DFT results

Q: What does HSE06 on r²SCAN geometries give for an In atom (bonded to 5 O; to 4 O without the defect; 1.85 Å from the defect) at an O vacancy (charge +2; the missing O was bonded to 1 In and 2 Ga; nearest metals In at 1.8 Å, Ga at 2.2 Å, Ga at 2.5 Å, In at 3.2 Å and Ga at 3.5 Å) in amorphous In-Ga-Zn-O (In:Ga:Zn = 1:4:1) (remark: such values missed their lab check, which had only other elements; a learned potential made the glass; includes a lasting rearrangement of the glass; the sign means little, as η is near 1)?
A: The quadrupole coupling constant C_Q of ¹¹⁵In is 109 MHz.

Task: estimate the r2SCAN result for an In atom (bonded to 6 O; 3.92 Å from the defect) at interstitial H (charge +1; as a hydroxyl; nearest metals In at 2.5 Å, Ga at 2.5 Å, Zn at 2.9 Å, In at 2.9 Å and In at 3.1 Å) in amorphous In-Ga-Zn oxide (In:Ga:Zn = 5:1:3) (remark: such values missed their lab check, which had only other elements; a learned potential made the glass; includes a lasting rearrangement of the glass).
Answer: quadrupole coupling constant C_Q of ¹¹⁵In -352 MHz and η (EFG) 0.47

Q: What does LAK on r²SCAN geometries give for an In atom (with a share of the trapped electrons; neighbours O at 2.05, 2.22, 2.23, 2.39 and 2.42 Å; nearest metal In at 2.95 Å; 4.48 Å from the defect) at interstitial H (charge -1; as a hydroxyl; nearest metals Ga at 2.3 Å, In at 2.7 Å, In at 2.8 Å, In at 2.9 Å and In at 3.1 Å) in amorphous In-Ga-O with In:Ga = 3:1 (remark: such values missed their lab check, which had only other elements; a learned potential made the glass; metals trap two of the electrons, and in HSE06 such forms are almost never as stable as charge +1; includes a lasting rearrangement of the glass; the sign means little, as η is near 1)?
A: The quadrupole coupling constant C_Q of ¹¹⁵In is 294 MHz and the η (EFG) is 0.97.

Q: What does HSE06 on r²SCAN geometries give for an In atom (bonded to 6 O; 2.76 Å from the defect) at interstitial H (charge -1; as H on metal; nearest metals In at 1.7 Å, In at 2.2 Å, In at 2.6 Å, In at 2.8 Å and In at 2.9 Å) in In2O3 with an amorphous structure (remark: such values missed their lab check, which had only other elements; a learned potential made the glass; usually not the lowest form at this charge)?
A: The quadrupole coupling constant C_Q of ¹¹⁵In is 149 MHz.

Q: What does r2SCAN give for an In atom (bonded to 5 O; 2.86 Å from the defect) at an O vacancy holding two H (charge +2; as one H on metal and a hydroxyl; the missing O was bonded to 2 In and 2 Ga; nearest metals Ga at 1.9 Å, In at 2.2 Å, In at 2.3 Å, Ga at 3.3 Å and Ga at 3.5 Å) in amorphous In-Ga-O with In:Ga = 2:1 (remark: such values missed their lab check, which had only other elements; a learned potential made the glass)?
A: The quadrupole coupling constant C_Q of ¹¹⁵In is -159 MHz and the η (EFG) is 0.19.

Task: estimate the r2SCAN result for an In atom (bonded to 5 O; 3.28 Å from the defect) at an O vacancy holding two H (charge 0; as two H on metals; the missing O was bonded to 2 In and 2 Zn; nearest metals In at 2.1 Å, Zn at 2.2 Å, Zn at 2.4 Å, In at 2.8 Å and Zn at 3.0 Å) in amorphous In-Zn oxide (In:Zn = 1:2) (remark: such values missed their lab check, which had only other elements; a learned potential made the glass; includes a lasting rearrangement of the glass).
Answer: quadrupole coupling constant C_Q of ¹¹⁵In 293 MHz and η (EFG) 0.54

Task: estimate the HSE06 on r²SCAN geometries result for an In atom (bonded to 5 O; 3.77 Å from the defect) at an O vacancy (charge +2; the missing O was bonded to 1 In, 1 Ga and 2 Zn; nearest metals Ga at 2.3 Å, Zn at 2.3 Å, Zn at 2.5 Å, In at 2.6 Å and Zn at 3.1 Å) in amorphous In-Ga-Zn-O (In:Ga:Zn = 3:2:1) (remark: such values missed their lab check, which had only other elements; a learned potential made the glass; the sign means little, as η is near 1).
Answer: quadrupole coupling constant C_Q of ¹¹⁵In -313 MHz

Q: What does r2SCAN give for an In atom (bonded to 6 O; 3.39 Å from the defect) at an O vacancy (charge +2; the missing O was bonded to 2 In and 2 Zn; nearest metals Zn at 1.8 Å, In at 2.6 Å, Zn at 2.6 Å, In at 2.7 Å and In at 3.4 Å) in amorphous In-Ga-Zn-O (In:Ga:Zn = 2:1:3) (remark: such values missed their lab check, which had only other elements; a learned potential made the glass; includes a lasting rearrangement of the glass)?
A: The quadrupole coupling constant C_Q of ¹¹⁵In is -110 MHz and the η (EFG) is 0.89.

Task: estimate the LAK on r²SCAN geometries result for an In atom (neighbours O at 2.07, 2.17, 2.19 and 2.20 Å; H at 1.87 Å; nearest metal In at 3.04 Å; 1.87 Å from the defect) at interstitial H (charge -1; as H on metal; nearest metals In at 1.9 Å, In at 2.0 Å, Zn at 2.7 Å, In at 3.2 Å and In at 3.4 Å) in amorphous In-Zn-O with In:Zn = 5:1 (remark: such values missed their lab check, which had only other elements; a learned potential made the glass; usually not the lowest form at this charge).
Answer: quadrupole coupling constant C_Q of ¹¹⁵In 248 MHz and η (EFG) 0.68

Task: estimate the r²SCAN with semicore states result for an In atom (bonded to 5 O at 2.08 to 2.20 Å) in amorphous In-Ga-Zn oxide (In:Ga:Zn = 2:1:2) (defect-free, quenched sample 5) (remark: such values missed their lab check, which had only other elements; a learned potential made the glass).
Answer: quadrupole coupling constant C_Q of ¹¹⁵In 152 MHz

Task: estimate the r2SCAN result for an In atom (neighbours O at 2.06, 2.11, 2.14, 2.26 and 2.38 Å; nearest metal In at 3.37 Å; 3.55 Å from the defect) at an O vacancy (charge +2; the missing O was bonded to 4 In; nearest metals In at 2.3 Å, In at 2.5 Å, In at 2.7 Å, In at 2.8 Å and Zn at 3.1 Å) in amorphous In-Zn-O with In:Zn = 1:1 (remark: such values missed their lab check, which had only other elements; a learned potential made the glass; includes a lasting rearrangement of the glass).
Answer: quadrupole coupling constant C_Q of ¹¹⁵In 333 MHz and η (EFG) 0.74

Q: What does HSE06 on r²SCAN geometries give for an In atom (bonded to 6 O and 1 H; to 6 O without the defect; 2.01 Å from the defect) at interstitial H (charge -1; as H on metal; nearest metals Zn at 1.9 Å, In at 2.0 Å, Zn at 2.1 Å, Zn at 2.8 Å and In at 3.3 Å) in amorphous In-Zn-O with In:Zn = 2:1 (remark: such values missed their lab check, which had only other elements; a learned potential made the glass; usually not the lowest form at this charge; the sign means little, as η is near 1)?
A: The quadrupole coupling constant C_Q of ¹¹⁵In is -112 MHz.

Q: What does r²SCAN with semicore states give for an In atom (bonded to 6 O at 2.07 to 2.46 Å) (the higher in coupling of 2 such) in amorphous In-Ga-Zn-O (In:Ga:Zn = 10:1:1) (defect-free, melt-quenched sample 7) (remark: such values missed their lab check, which had only other elements; a learned potential made the glass)?
A: The quadrupole coupling constant C_Q of ¹¹⁵In is -287 MHz.

Task: estimate the r2SCAN result for an In atom (bonded to 5 O and 1 H; to 6 O without the defect; 2.09 Å from the defect) at an O vacancy holding one H (charge +1; as H on metal; the missing O was bonded to 2 In, 1 Ga and 1 Zn; nearest metals Ga at 1.9 Å, In at 2.3 Å, Zn at 2.5 Å, In at 2.7 Å and In at 3.9 Å) in amorphous In-Ga-Zn-O (In:Ga:Zn = 4:1:1) (remark: such values missed their lab check, which had only other elements; a learned potential made the glass; the sign means little, as η is near 1).
Answer: quadrupole coupling constant C_Q of ¹¹⁵In -167 MHz and η (EFG) 0.99

Task: estimate the r2SCAN result for an In atom (with a share of the trapped electrons; neighbours O at 2.09, 2.17, 2.17, 2.23 and 2.35 Å; nearest metal Ga at 2.73 Å; 4.86 Å from the defect) at interstitial H (charge -1; as a hydroxyl; nearest metals Ga at 2.4 Å, Ga at 2.5 Å, Ga at 2.5 Å, In at 2.9 Å and Ga at 3.2 Å) in amorphous In-Ga-O with In:Ga = 1:2 (remark: such values missed their lab check, which had only other elements; a learned potential made the glass; metals trap two of the electrons, and in HSE06 such forms are almost never as stable as charge +1).
Answer: quadrupole coupling constant C_Q of ¹¹⁵In -99 MHz and η (EFG) 0.35

Q: What does HSE06 on r²SCAN geometries give for an In atom (bonded to 5 O; 3.52 Å from the defect) at an O vacancy with one H 4.4 Å away (charge -1; as H on metal; the missing O was bonded to 3 In; the metals nearest to the vacant site are In at 1.5 Å, In at 2.2 Å, Ga at 2.5 Å, In at 2.7 Å and In at 3.5 Å) in amorphous In-Ga-Zn-O (In:Ga:Zn = 3:1:2) (remark: such values missed their lab check, which had only other elements; a learned potential made the glass; it may ionize in a larger cell; metals trap two of the electrons, and in HSE06 such forms are almost never as stable as charge +1; includes a lasting rearrangement of the glass)?
A: The quadrupole coupling constant C_Q of ¹¹⁵In is -182 MHz.

Q: What does r2SCAN give for an In atom (bonded to 4 O; to 5 O without the defect; 3.84 Å from the defect) at an O vacancy with two H 3.9 and 4.1 Å away (charge 0; as two H on metals; the missing O was bonded to 3 Ga; the metals nearest to the vacant site are Ga at 2.1 Å, Ga at 2.1 Å, Ga at 2.8 Å, Ga at 2.9 Å and Ga at 2.9 Å) in amorphous In-Ga oxide (In:Ga = 1:5) (remark: such values missed their lab check, which had only other elements; a learned potential made the glass; includes a lasting rearrangement of the glass)?
A: The quadrupole coupling constant C_Q of ¹¹⁵In is -90 MHz and the η (EFG) is 0.80.

Task: estimate the r²SCAN with semicore states result for an In atom (bonded to 6 O at 2.16 to 2.34 Å) in amorphous In-Ga-Zn-O (In:Ga:Zn = 3:1:1) (defect-free, melt-quenched sample 6) (remark: such values missed their lab check, which had only other elements; a learned potential made the glass; the sign means little, as η is near 1).
Answer: quadrupole coupling constant C_Q of ¹¹⁵In 108 MHz

Q: What does r2SCAN give for an In atom (neighbours O at 2.00, 2.03, 2.06 and 2.09 Å; nearest metal Ga at 3.23 Å; 2.26 Å from the defect) at an O vacancy (charge +2; the missing O was bonded to 3 In and 1 Ga; nearest metals In at 2.3 Å, Ga at 2.4 Å, In at 2.6 Å, In at 2.8 Å and In at 3.8 Å) in amorphous In-Ga-O with In:Ga = 1:1 (remark: such values missed their lab check, which had only other elements; a learned potential made the glass)?
A: The quadrupole coupling constant C_Q of ¹¹⁵In is -241 MHz and the η (EFG) is 0.88.

Task: estimate the HSE06 on r²SCAN geometries result for an In atom (bonded to 6 O; 2.78 Å from the defect) at interstitial H (charge -1; as H on metal; nearest metals Zn at 1.7 Å, Zn at 2.0 Å, In at 2.4 Å, In at 2.8 Å and Ga at 3.6 Å) in amorphous In-Ga-Zn-O (In:Ga:Zn = 2:3:1) (remark: such values missed their lab check, which had only other elements; a learned potential made the glass; usually not the lowest form at this charge; includes a lasting rearrangement of the glass).
Answer: quadrupole coupling constant C_Q of ¹¹⁵In 266 MHz